* ZnCd2S2Te (space group P3m1, trigonal): HSE03+SOC (remark: doubtful: the gap is so narrow that the bands may be crossed or inverted) calculated band gap 0.1 eV
* AuRb2Cl (space group R-3m, rhombohedral): r²SCAN+D3(BJ) calculated direct gap Eg,dir 3.341 eV
* Zn2AuMg (space group I-4m2, tetragonal): PET-MAD-S 1.6 (machine-learned potential) compression modulus 84 GPa
* MnSe2O5 (space group C2/c, monoclinic), neutral selenium interstitial, relative to the pure elements, supercell of 32 atoms: DFT-LDA (remark: doubtful: it includes the strain energy of another functional's geometry) energy of formation 2.0 eV
* Nb2W2S7Se (space group P3m1), Sb substituting for S (site 7 of 7), 14.3% Sb: r²SCAN+D3(BJ) a-axis lattice constant 3.235 angstrom, lattice constant c 25.81 angstrom, ⟨dNN⟩ (dopant site, 3-fold coordination) 3.001 angstrom, volume change per atom 2.850 %
* Cu2RhSc (space group I4/mmm, tetragonal): DFT-LDA volume 13 Å³/atom
* RuLa2Si (space group R3m, rhombohedral), neutral ruthenium vacancy, relative to the pure elements, supercell of 28 atoms: rev-vdW-DF2 (remark: doubtful: it includes the strain energy of another functional's geometry) energy of formation 1.6 eV
* zinc-blende CdTe (space group F-43m), Sn substituting for Cd, 1 in 16: GGA-PBEsol substitution energy E_sub 1.1 eV
* AlGaIn4As6 (space group Pm, monoclinic), neutral aluminum interstitial, 24-site supercell: OFR2 calculated largest Eg near the Fermi energy 0.295 eV, calculated energy gap between occupied and unoccupied states 0.000 eV
* ZnSr2O2I2, nitrogen at the oxygen position in a sheet, 1 of 8 replaced: GGA-PBEsol (remark: doubtful: the moment doesn't fit the electron count, so bands are partly filled on this k-mesh) net μ_spin per cell 0.778 μB, maximum local spin moment 0.277 μB
* La2RhAl4Ge2 (space group C2/m), neutral H interstitial, 36-atom cell: r²SCAN largest displacement of a host atom 0.103 angstrom
* Bi2Sb2S3Te3, Cd substituting for Bi in a sheet, 1 in 4: r²SCAN+rVV10 (remark: doubtful) net μ_spin per cell 1 μB
* AlPd4Ca2Ge3 (space group P-4m2, tetragonal), lead at the aluminum position, 1 of 4 replaced: r²SCAN+SOC near-Fermi-level density of states (DOS, window half-width ≈ 0.4 eV) 0.477 states/eV per atom
* Si3C (space group Cmcm, orthorhombic), neutral silicon vacancy (next to 2 C), 32-site supercell: vdW-DF3-opt1 near-Fermi-level density of states (DOS, window half-width ≈ 0.4 eV) 0.218 states/eV per atom
* Ti3Sc5N8 (space group R-3m, rhombohedral): mBEEF near-Fermi-level density of states (DOS, window half-width ≈ 0.4 eV) 0.263 states/eV per atom
* cubic BaSi2, sulfur at the silicon position, 1 of 32 replaced: r²SCAN calculated energy gap between occupied and unoccupied states 0.000 eV
* IrTi3 (space group Fm-3m, cubic), neutral titanium vacancy (next to 8 Ti), supercell of 32 atoms, under iridium-rich conditions: r²SCAN+rVV10 energy of formation -0.2 eV
* GaSc3Mg2O8 (space group Cm, monoclinic), neutral scandium vacancy (site 3 of 3), 28-site supercell: r²SCAN+D3(BJ) net μ_spin per cell 3 μB, maximum local spin moment 0.670 μB
* FeNi6Ge (space group P4/mmm): BEEF-vdW near-Fermi-level density of states (DOS, window half-width ≈ 0.4 eV) 0.800 states/eV per atom, spin polarisation in the vicinity of the Fermi level -39.18 %, maximum local spin moment 2.922 μB
* LaTe2S, neutral lanthanum vacancy in a sheet, 32-site supercell: HSE (remark: doubtful) work function φ 5.4 eV
* SnLa2CaN (space group P2/m, monoclinic), manganese at the tin position, 1 of 6 replaced: HSE near-Fermi-level density of states (DOS, window half-width ≈ 0.4 eV) 0.323 states/eV per atom, spin polarisation in the vicinity of the Fermi level -10.97 %, net μ_spin per cell 4.417 μB, maximum local spin moment 5.004 μB
* Ga4CoRh2La (space group R-3m, rhombohedral), neutral rhodium interstitial, relative to the pure elements, supercell of 32 atoms: r²SCAN energy of formation 0.4 eV
* Zr2HfC3 (space group P-3m1, trigonal), (10-10) slab, 14.2 Å thin film: r²SCAN surface energy γ 3.9 J m⁻²
* PbSnSc6S (space group P3m1, trigonal): LDA (VWN) (remark: doubtful: it includes the strain energy of another functional's geometry) ΔE_mix vs. P-3m1 Sc6Sn2S and P-3m1 Sc6Pb2S 0.446 meV per atom
* Zr2Ge (space group I4/mcm): GGA-PBEsol formation energy -0.8 eV atom⁻¹
* cubic SnNb3: HSE near-Fermi-level density of states (DOS, window half-width ≈ 0.4 eV) 0.868 states/eV per atom
* Hg2AgBS4 (space group Pmn21, orthorhombic): r²SCAN+D4 calculated largest Eg near the Fermi energy 1.030 eV, calculated energy gap between occupied and unoccupied states 1.030 eV
* InZnAsSe (space group R3m, rhombohedral), (11-20) slab, 16.7 Å thin film: GGA-PBEsol surface energy γ 0.4 J m⁻²
* spodumene (AlLiSi2O6), (001) slab, 9.8 Å thin film: HISS VBM depth below vacuum 8.1 eV
* Zn5Hg2S6Se (space group P1, triclinic), neutral mercury vacancy (next to 2 S and 2 Se), relative to the pure elements, supercell of 28 atoms: GGA-PBEsol energy of formation 2.1 eV
* BiSnInMg (space group P4mm, tetragonal): HSE calculated band gap 0.0 eV
* Zr3Lu4O12 (space group P-1, triclinic), neutral zirconium vacancy (site 1 of 2), relative to the pure elements, supercell of 38 atoms: GGA-PBEsol (remark: doubtful: two programs disagree under PBEsol) energy of formation 16.1 eV